First-principles data

Formula & Space group & System & Method & Calculated VBM–CBM gap [eV] \\
\hline
rhombohedral In$_3$AlSe$_6$ & R3, rhombohedral & (0001)-plane biaxial strain: +0.75% & r²SCAN & 0.15 \\